DFT results

cadmium selenate in Cmcm (uniaxial [100] strain of +0.75%) was studied in DFT-PBE, where its hole effective mass (harmonic mean over directions) equals 1.688 m_e, its strain energy equals 0.218 meV atom⁻¹ and its uniaxial normal stress (compression negative) equals 0.623 GPa.